When Pt on Dy's site in Dy2O3 in Ia-3 (on the 24d site with 6 O neighbours at a mean 2.28 Å) is calculated with DFT-HSE06, the Pt–O nearest-neighbour bond length for charge +3 is 1.88 Å, the off-centre displacement of the Pt atom at charge +3 is 0.01 Å, the Pt–O nearest-neighbour bond length for charge +2 is 1.97 Å, the off-centre displacement of the Pt atom at charge +2 is 0.03 Å, the Pt–O nearest-neighbour bond length for charge +1 is 2.06 Å and the off-centre displacement of the Pt atom at charge +1 is 0.08 Å.